Simulation summary

We ran WC on ScNiF5 (C2/c) (remark: not the ground state) and found that its largest spin moment on one atom is 1.681 μB. We ran LDA on a (100) slab of ordered CdS0.6Se0.4 (Immm, no. 71) (film 7.7 angstroms in thickness) and found that its electron affinity is 5.24 eV. We ran r²SCAN on BaNiSnGe2 (I4mm, no. 107) and found that its volume is 22.1 Å³ per atom. When a (110) slab of Ta5Ru3 (P4/mmm, no. 123) (film 11.2 angstroms in thickness) is calculated with HISS, the computed band gap is 0.00 eV. When a substitutional Y impurity at the Pb site (Y_Pb) in scrutinyite (PbO2) (1 out of 8) is calculated with GGA-PBEsol, the net spin moment of the cell is 1 μB and the largest spin moment on one atom is 0.113 μB. When YNiCuZn (R3m, no. 160) is calculated with GGA-PBEsol, the density of states within about 0.2 eV of the Fermi level is 0.561 states/eV per atom, the mean Fermi velocity is 5.177 10⁵ m/s, the shear modulus (Hill average) is 39.50 GPa, the Young's modulus (Hill average) is 103.9 GPa, the elastic constant C11 is 182.7 GPa and the elastic constant C12 is 84.23 GPa. When a neutral Ni-on-Co antisite (Ni_Co) in MoCoNi2Si5 (I-4m2, no. 119) (45-atom supercell, elemental reference states) is calculated with r²SCAN, the formation energy is 0.14 eV. When a (001) film of Ta4Au (about 11 Å thick ({110} on the underlying cubic axes), with V for the outermost Ta) is calculated with BLYP, the density of states within about 0.2 eV of the Fermi level is 1.431 states/eV per atom. When the (110) surface of Ti3MoCu2 (P4/mmm) (8.9 Å film) is calculated with HSE, the computed band gap is 0.00 eV. When the (0001) surface of Mg3BN3 (P63/m) (4.5 Å film) is calculated with r2SCAN+D4, the ionization energy is 4.96 eV. We ran rVV10 on ordered WS1.5Te0.5 (P2/m, no. 10) and found that its hole mass (harmonic mean over directions) is 0.821 m_e, its shear modulus (Hill average) is 34.08 GPa, its Young's modulus (Hill average) is 84.27 GPa and its Poisson's ratio (Hill average) is 0.236. When a neutral Ag-on-Al antisite (site 1 of 3) in Ba2Ag3ZnAl4 (P-4m2) (40-atom cell) is calculated with rev-vdW-DF2, the density of states within about 0.4 eV of the Fermi level is 0.600 states/eV per atom. When a substitutional Bi impurity at the Co site (Bi_Co) in CoS (P-3m1, no. 164) (1 out of 18) is calculated with r²SCAN, the density of states within about 0.4 eV of the Fermi level is 0.592 states/eV per atom, the spin polarisation near the Fermi level is 13.02 % and the largest spin moment on one atom is 2.067 μB. When Ti3Cu4Al2 (P-3m1) is calculated with SevenNet-l3i5 (machine-learned potential), the elastic constant C44 is 33.20 GPa, the Poisson's ratio (Hill average) is 0.374, the longitudinal speed of sound in a polycrystal is 5.472 km/s, the transverse speed of sound in a polycrystal is 2.457 km/s and the elastic Debye temperature is 342.4 K. When a neutral Zn-on-Al antisite in Ag4Zn2Al (Cmmm) (28-atom cell) is calculated with HSE (remark: doubtful), the density of states within about 0.4 eV of the Fermi level is 0.234 states/eV per atom. We ran r²SCAN on the (100) surface of NaMg2InSe4 (I-42m) (12.5 Å film) and found that its electron affinity is 4.04 eV. When a neutral Ga vacancy (site 2 of 4) in In2Ga6P7As (Cm) (32-atom cell) is calculated with vdW-DF3-opt1, the computed widest gap near the Fermi level is 0.494 eV and the computed gap between filled and empty levels is 0.000 eV. We ran HISS on a freestanding sheet of Ta2W2MoS10 (Cm, no. 8) (1-layer slab) and found that its ionization energy is 6.36 eV. We ran rMS-RPBEl on the (100) surface of TiAlN (I-4m2) (6.2 Å film) and found that its work function is 3.30 eV. When the (111) surface of L12 CrPt3 (Pm-3m) (8.9 Å film) is calculated with GGA-PBEsol (remark: doubtful), the density of states within about 0.2 eV of the Fermi level is 1.453 states/eV per atom. We ran HSE on Hf substituting for Zr in ZrRuNiIn (F-43m) (1 in 8) and found that its substitution energy is -0.03 eV. We ran r²SCAN on Zr3ZnO (Cmcm) and found that its formation energy is -1.34 eV per atom. We ran PBEsol+SOC on the (100) surface of FeCoPt2 (I4/mmm) (3.8 Å film) and found that its surface energy is 2.47 J/m². We ran LDA on a substitutional Br impurity at the S site (Br_S) (site 1 of 3) in wurtzite-stannite Cu2ZnSnS4 (1 out of 16) (remark: doubtful: it includes the strain energy of another functional's geometry) and found that its substitution energy is 0.68 eV. We ran HSE on a neutral Y vacancy (V_Y) in Mg2YSi2 (P4/mmm, no. 123) (30-atom supercell, elemental reference states) (remark: doubtful: it includes the strain energy of another functional's geometry) and found that its formation energy is 3.68 eV. When RbTbZnTe3 (Cmcm, no. 63) is calculated with B1WC (remark: not the ground state), the computed widest gap near the Fermi level is 1.952 eV, the computed gap between filled and empty levels is 1.952 eV and the largest spin moment on one atom is 5.880 μB. We ran PET-OMat-S (machine-learned potential) on YCu4P2 (P4_2/mnm, no. 136) and found that its formation energy is -0.56 eV per atom. When a (101) slab of CuGaAl (P4/nmm, no. 129) (film 9.9 angstroms in thickness) is calculated with HSE (remark: doubtful: it includes the strain energy of another functional's geometry), the surface energy is 1.22 J/m². We ran LDA on a neutral Ti vacancy in Ti3Zn2N (P4132) (24-atom cell, from the pure elements) (remark: doubtful: it includes the strain energy of another functional's geometry) and found that its formation energy is 3.10 eV. When a (010) slab of CoPt5 (Cmmm, no. 65) (film 11.6 angstroms in thickness) is calculated with r2SCAN+rVV10, the density of states within about 0.2 eV of the Fermi level is 0.987 states/eV per atom, the spin polarisation near the Fermi level is -11.42 % and the largest spin moment on one atom is 2.342 μB. When a substitutional Pb impurity at the Pt site (Pb_Pt) in 1T-PtTe2 (1 out of 9) is calculated with HSE, the density of states within about 0.4 eV of the Fermi level is 0.306 states/eV per atom. When a (110) slab of CaLaYAg (P4mm, no. 99) (film 10.2 angstroms in thickness) is calculated with optB88-vdW (remark: doubtful: it includes the strain energy of another functional's geometry), the surface energy is 0.83 J/m².